DFT results

The band of the symmetric Si-O stretch of O bonded to two Si (mixed with the skeletal bend at Si bonded to C and three O; motion of the slab's own bonds; one mode per cell) at the reacting site after the step O-H* + Si(nPr)(OMe)3 → O-Si(nPr)(OMe)2* + MeOH on (101)-oriented alpha-cristobalite SiO2 with 4.9 Q3 Si-OH surface sites per nm² (simulation cell of 1.6 nm²) was studied in DFT (PBEsol) (remark: the product may have lower forms), where its mean length of the bonds involved in the stretch equals 1.625 angstrom.
The band of the Ge-H stretch of GeH bonded to three Si (one mode per cell) at the reacting site before the step Cl* + H* → HCl(g) (at neighbouring atoms of two dimers in one row (Ge-Cl and Ge-H)) on otherwise adsorbate-free Si(001)(2×1) (simulation cell of 2.4 nm²) was studied in r2SCAN+rVV10, where its mean length of the bonds involved in the stretch equals 1.531 angstrom and its Cartesian interatomic force constant along the bond equals 15.7 eV/Å².